Calculated properties

wurtzite AlN (P63mc), Ga on Al's site next to a vacancy of Al, charge -1, spin 1, about C1 symmetry, nucleus: Al with 4 N at 1.86 to 1.89 Å, 1.89 Å from the atom with the most spin
functional: PBEsol on HSE06 geometries
quadrupole coupling eQVzz/h of ²⁷Al: 3.61 MHz
net spin on the atom (in its Voronoi cell): 0.005 electrons

sapphire (Al2O3), complex formed by carbon replacing aluminum and zinc replacing aluminum, charge -1, spin 1/2, about C1 symmetry, nucleus: Al with 6 O at 1.76 to 2.22 Å, 3.21 Å from the atom with the most spin
functional: r²SCAN on HSE06 geometries
quadrupole coupling eQVzz/h of ²⁷Al: 9.25 MHz
net spin on the atom (in its Voronoi cell): 0.007 electrons